Computed values

Compound & Space group & Functional & Result \\
\hline
Hf$_2$Ti$_4$AgSb & No. 6 & SG4 & density of states within about 0.2 eV of the Fermi energy 0.871 states/eV per atom \\
FeCo$_2$Pt$_3$ & No. 8 & HSE06 & density of states within about 0.2 eV of the Fermi energy 0.346 states/eV per atom; degree of spin polarisation around E$_F$ -19.20 %; largest atomic spin magnetic moment 3.418 Bohr magnetons \\